At the r2SCAN+rVV10 level, C-doped tetragonal ZrO2 (P42/nmc) with 6.25% of the cation sites substituted (stress-free, one quasi-random Zr30C2O64 cell) (remark: the tetragonal cell is distorted, and is tetragonal only on average) shows an effective coordination number of C of 3.0, a mean bond length of C of 1.292 Å, an effective coordination number of Zr of 6.4, a mean bond length of Zr of 2.138 Å, an effective coordination number of O of 3.1 and a mean bond length of O of 2.059 Å.

According to r2SCAN+rVV10, C-doped tetragonal HfO2 (P42/nmc) with 3.12% of the cation sites substituted (stress-free, one quasi-random Hf31CO64 cell) (remark: the tetragonal cell is distorted, and is tetragonal only on average) has an effective coordination number of C of 3.0, a mean bond length of C of 1.295 Å, an effective coordination number of Hf of 6.5, a mean bond length of Hf of 2.126 Å, an effective coordination number of O of 3.2 and a mean bond length of O of 2.087 Å.

According to r2SCAN+rVV10, ZrO2:C (12.5 cat%) in the monoclinic P21/c phase (stress-free, one quasi-random Zr28C4O64 cell) has an effective coordination number of C of 3.0, a mean bond length of C of 1.285 Å, an effective coordination number of Zr of 6.4, a mean bond length of Zr of 2.131 Å, an effective coordination number of O of 2.8 and a mean bond length of O of 1.963 Å.

At the r2SCAN+rVV10 level, C-alloyed anatase TiO2 with 1 C on the Ti sublattice per 8 formula units (stress-free, space group P1) (remark: not checked against measurements) shows an effective coordination number of C of 3, a largest displacement of C from its ideal site of 1.15 Å and a largest displacement of O from its ideal site of 0.46 Å.

According to r2SCAN+rVV10, C-doped tetragonal HfO2 (P42/nmc) with 6.25% of the cation sites substituted (stress-free, one quasi-random Hf30C2O64 cell) (remark: the tetragonal cell is distorted, and is tetragonal only on average) has an effective coordination number of C of 3.0, a mean bond length of C of 1.291 Å, an effective coordination number of Hf of 6.4, a mean bond length of Hf of 2.120 Å, an effective coordination number of O of 3.1 and a mean bond length of O of 2.042 Å.

At the r2SCAN+rVV10 level, C-doped tetragonal ZrO2 (P42/nmc) with 3.12% of the cation sites substituted (stress-free, one quasi-random Zr31CO64 cell) shows an effective coordination number of C of 3.0, a mean bond length of C of 1.296 Å, an effective coordination number of Zr of 6.6, a mean bond length of Zr of 2.148 Å, an effective coordination number of O of 3.2 and a mean bond length of O of 2.109 Å.